Q: What does PBEsol with spin–orbit coupling give for MoPt$_2$ [Immm]?
A: The plasma energy is 5.6 eV, the root mean square Fermi speed is 0.54 ×10⁶ m/s, the coupling weighted logarithmic mean phonon energy is 17 meV, the coupling weighted root mean square phonon energy is 19 meV, the lambda times mean square phonon energy is 150 meV² and the phonon energy below which half of lambda lies is 18 meV.

Q: What does DFT-r2SCAN give for SrPdGeN [P4/nmm]?
A: The plasma energy is 3.4 eV, the root mean square Fermi speed is 0.58 ×10⁶ m/s, the states of both spins at Fermi level is 0.23 per eV per atom, the electron phonon coupling lambda is 0.38, the transport electron phonon coupling is 0.38 and the phonon energy below which half of the transport coupling lies is 22 meV.

Q: What does PBEsol with spin–orbit coupling give for Heusler ScNi$_2$Sn [Fm-3m]?
A: The plasma energy is 3.9 eV, the root mean square Fermi speed is 0.37 ×10⁶ m/s, the states of both spins at Fermi level is 0.63 per eV per atom, the electron phonon coupling lambda is 0.49, the transport electron phonon coupling is 0.59 and the phonon energy below which half of the transport coupling lies is 11 meV.

Task: estimate the DFT-r2SCAN result for Sc$_4$ZrN$_5$ [Immm].
Answer: plasma energy (a) 4.4 eV, plasma energy (b) 4.6 eV and plasma energy (c) 3.6 eV

Q: What does DFT-PBEsol give for L21 Ru$_2$FeSi?
A: The plasma energy (carriers by spin, majority) is 4.1 eV, the states at Fermi level (carriers by spin, majority) is 0.60 per eV per atom, the electron phonon coupling lambda (carriers by spin, majority) is 0.46, the transport electron phonon coupling (carriers by spin, majority) is 0.53, the plasma energy (carriers by spin, minority) is 1.9 eV and the states at Fermi level (carriers by spin, minority) is 0.15 per eV per atom.

Task: estimate the PBEsol with spin–orbit coupling result for MgPt$_5$P [P4/mmm].
Answer: plasma energy (a) 3.9 eV and plasma energy (c) 3.7 eV

Task: estimate the DFT-r2SCAN result for InP$_3$ [R-3m].
Answer: plasma energy 1.7 eV, root mean square Fermi speed 0.47 ×10⁶ m/s, coupling weighted logarithmic mean phonon energy 17 meV, coupling weighted root mean square phonon energy 26 meV, lambda times mean square phonon energy 110 meV² and phonon energy below which half of lambda lies 19 meV

Task: estimate the DFT-r2SCAN result for La$_3$Ga [Pm-3m].
Answer: plasma energy 4.3 eV, root mean square Fermi speed 0.36 ×10⁶ m/s, coupling weighted logarithmic mean phonon energy 5.2 meV, coupling weighted root mean square phonon energy 6.3 meV, lambda times mean square phonon energy 150 meV² and phonon energy below which half of lambda lies 4.7 meV

Q: What does DFT-r2SCAN give for LaNi$_2$P$_2$ [I4/mmm]?
A: The plasma energy is 4.5 eV, the root mean square Fermi speed is 0.45 ×10⁶ m/s, the states of both spins at Fermi level is 0.61 per eV per atom, the electron phonon coupling lambda is 0.74, the transport electron phonon coupling is 0.74 and the phonon energy below which half of the transport coupling lies is 13 meV.

Task: estimate the DFT-r2SCAN result for B11 ZrAg [P4/nmm].
Answer: plasma energy 4.5 eV, root mean square Fermi speed 0.53 ×10⁶ m/s, states of both spins at Fermi level 0.55 per eV per atom, electron phonon coupling lambda 0.28, transport electron phonon coupling 0.29 and phonon energy below which half of the transport coupling lies 15 meV

Q: What does DFT-PBEsol give for CaCo$_2$As$_2$ [I4/mmm]?
A: The plasma energy (carriers by spin, majority) is 3.1 eV, the states at Fermi level (carriers by spin, majority) is 0.33 per eV per atom, the electron phonon coupling lambda (carriers by spin, majority) is 0.42, the transport electron phonon coupling (carriers by spin, majority) is 0.45, the plasma energy (carriers by spin, minority) is 2.5 eV and the states at Fermi level (carriers by spin, minority) is 0.21 per eV per atom.

Q: What does DFT-r2SCAN give for Ni2ZrSb [P63/mmc]?
A: The plasma energy is 3.2 eV, the root mean square Fermi speed is 0.28 ×10⁶ m/s, the coupling weighted logarithmic mean phonon energy is 15 meV, the coupling weighted root mean square phonon energy is 17 meV, the lambda times mean square phonon energy is 150 meV² and the phonon energy below which half of lambda lies is 15 meV.